Ni₅As (space group C2/m); DFT-r2SCAN; computed band gap 0.00 eV
Zr₂La₂O₅Te₂(101) surface (space group I4/mmm), 4.1 Å thick film; DFT-PBEsol; computed band gap 1.20 eV